Computed values

- melt-quenched amorphous InGaZnO4 (quench rate 3 K/ps), O atom (bonded to 2 In and 1 Ga; 3.09 Å from the defect) at an O vacancy holding one H (charge +1; as H on metal; the missing O was bonded to 3 Ga; nearest metals Ga at 1.6 Å, Ga at 2.1 Å, Ga at 2.7 Å, Ga at 2.8 Å and In at 3.3 Å): HSE06 on r²SCAN geometries (remark: such values missed their lab check; a learned potential made the glass; includes a lasting rearrangement of the glass) ¹⁷O C_Q -5.95 MHz
- CsCl-type AlPd, orientation-averaged, single crystal, diffuse surface scattering (p = 0): r²SCAN+SOC + a Boltzmann size-effect model (remark: not checked against measurements; its bulk resistivity comes from a calculation that missed its lab check) 295 K resistivity of a square nanowire, 5 nm × 5 nm cross-section 24.6 micro-ohm cm, 295 K resistivity of a square nanowire, 10 nm × 10 nm cross-section 16.2 micro-ohm cm, 295 K resistivity of a square nanowire, 20 nm × 20 nm cross-section 11.9 micro-ohm cm, 295 K resistivity of a square nanowire, 50 nm × 50 nm cross-section 9.18 micro-ohm cm
- gas-phase reaction GaCl2I → GaClI + Cl: a collision-limit estimate on CCSD(T)//PBE0-D3(BJ) (remark: not checked against measurements) upper-bound log10 k(p→∞) at 200 °C, with k in s⁻¹ -26.3, upper-bound log10 k(p→∞) at 300 °C, with k in s⁻¹ -18.7, upper-bound log10 k(p→∞) at 400 °C, with k in s⁻¹ -13.4
- reaction Ni(dmap)2* → Ni(CH3N(CH3)CH2C(CH3)O)(dmap)* + H* on Ni/Si-terminated NiSi(111), dmap: 1-dimethylamino-2-propoxide: harmonic transition-state theory on r²SCAN+rVV10//rev-vdW-DF2 (remark: the same calculation in rev-vdW-DF2 missed its lab check on barriers) log10(k1/s⁻¹), forward step, T = 200 °C 4.6, log10(k1/s⁻¹), forward step, T = 300 °C 6.3, log10(k1/s⁻¹), forward step, T = 400 °C 7.4, log10 kb (s⁻¹ per site, unit coverages) at 300 °C -8.6, log10 of the reactive sticking coefficient at 300 °C 0.0
- the reaction Ta(CH3C(CH2)(CH3)N)* → Ta* + CH3C(CH2)(CH3)N* on N-terminated ε-TaN(10-11): rev-vdW-DF2 length of the breaking Ta-N bond in the transition state 3.17 Å, magnitude of the imaginary vibrational wavenumber at the saddle point, slab kept rigid 126 cm^-1, net atomic Bader charges summed over the adsorbate in the transition state -0.53 e, ZPE difference between transition state and initial state -0.06 eV
- cubic iridium (Ir) (Fm-3m), mode I cleavage on (111), split where the atomic layer spacing is 2.22 Å: r2SCAN rigid decohesion energy at an opening of 0.15 Å 0.235 J/m², rigid decohesion energy at an opening of 0.3 Å 0.756 J/m², rigid decohesion energy at an opening of 0.45 Å 1.387 J/m², rigid decohesion energy at an opening of 0.6 Å 2.016 J/m², rigid decohesion energy at an opening of 0.8 Å 2.761 J/m², rigid decohesion energy at an opening of 1.05 Å 3.492 J/m²
- adsorbate-free Rh(111), surface Rh atom (bonded to 9 Rh, and to P of the adsorbate; 0.1 Å above the adsorbate-free surface's top heavy atom) beside reacted PH3 (split into HP (on Rh) and 2 × H (on Rh)), θ = 1.01 nm⁻²: r²SCAN+rVV10 (remark: other products may be lower) min. Rh-Rh bond distance 2.61 Å, upper end of the Rh–Rh bond-length range 2.80 Å, Rh–P(ads) bond length 2.20 Å
- O vacancy with added H near the interface of Al2O3 on GaN(0001), 0.8 Å from the Ga-face GaN (0001) interface (interface 1) into the amorphous Al2O3: HSE06 (remark: one site in one model; the passivant doesn't stay bonded at the defect; includes a wider rearrangement of the stack; its depth differs with its charge; this method missed its lab check) ε(+3/+1) − E_VBM, GaN 1.48 eV